Calculated properties

When the reaction Hacac → acac* + H* (by O-H scission, opening one of the surface's Si-O bonds; Hacac = acetylacetone (enol)) on SiOCH, modeled as methylated amorphous SiO2 with 2.8 Si-CH3 and 1.4 OH per nm² (1.45 nm² cell, gas at 10 Pa) is calculated with transition-state theory on ωB97M-V//r2SCAN+rVV10 (remark: r2SCAN+rVV10 missed its lab check on sticking probabilities; a lower path may exist; one patch of a glass that a learned potential made; the slab may have a lower form; with estimated vibrations), the log10 of the rate constant of the reaction from the adsorbed state in s⁻¹ (250 °C) is -4.1.
We ran transition-state theory on HSE06-D3(BJ)//r2SCAN+rVV10 on the reaction Mo(cht)(CO)3 → Mo(cht)(CO)2* + CO (Mo(cht)(CO)3 = tricarbonyl(cycloheptatriene)molybdenum) at a full inhibitor layer of acetylacetone (enol) (bound by Hacac + OH* → C5H7O2* + H2O; 3.6 per nm²) on amorphous Al2O3 with 7.2 OH/nm² (1.11 nm² cell, gas at 10 Pa) (remark: not checked against measurements; a surface atom is drawn up, over an unknown barrier; an unconfirmed saddle; one patch of a glass that a learned potential made; the slab has a lower form; with estimated vibrations) and found that its log10 of the rate constant of the reaction from the adsorbed state in s⁻¹ (250 °C) is -15.3.
When the reaction HexSH → C6H13S* + H* (by S-H scission, opening one of the surface's Si-N bonds; HexSH = hexanethiol) on amorphous Si3N4, surface groups: 4.3 NH2/nm² + 4.3 NH/nm² (1.16 nm² cell, gas at 10 Pa) is calculated with transition-state theory on optB88-vdW//r2SCAN+rVV10 (remark: r2SCAN+rVV10 missed its lab check on sticking probabilities; its edge-sharing tetrahedra may be unusually reactive; one patch of a glass that a learned potential made; the slab has a lower form; with estimated vibrations), the log10 of the rate constant of the reaction from the adsorbed state in s⁻¹ (250 °C) is 3.5.
We ran transition-state theory on optB88-vdW//r2SCAN+rVV10 on the reaction [C2H5O]* + HfCp(NMe2)3 → NMe2* + [C2H5O]Hf(C5H5)(NMe2)2 (HfCp(NMe2)3 = (cyclopentadienyl)tris(dimethylamido)hafnium) at a full inhibitor layer of ethanol (bound by EtOH + OH* → C2H5O* + H2O; 5.9 per nm²), less one molecule per cell, on amorphous HfO2 with 6.7 OH/nm² (1.19 nm² cell, gas at 10 Pa) (remark: not checked against measurements; a higher saddle may lie on the way; from a constrained structure, not a true saddle; one patch of a glass that a learned potential made; the constraint may raise the top; with estimated vibrations) and found that its log10 of the rate constant of the reaction from the adsorbed state in s⁻¹ (250 °C) is -21.8.
When the reaction [C2H3O2]* + HfCp(OMe)3 → OMe* + [C2H3O2]Hf(C5H5)(OMe)2* (HfCp(OMe)3 = (cyclopentadienyl)trimethoxohafnium) at a full inhibitor layer of acetic acid (bound by AcOH → C2H3O2* + ½ H2; 7.6 per nm²) on bare Ru(0001) (1.57 nm² cell, gas at 10 Pa) is calculated with transition-state theory on optB88-vdW//r2SCAN+rVV10 (remark: not checked against measurements; from a constrained structure, not a true saddle; its electronic state is in doubt; with estimated vibrations), the log10 of the rate constant of the reaction from the adsorbed state in s⁻¹ (250 °C) is -38.3.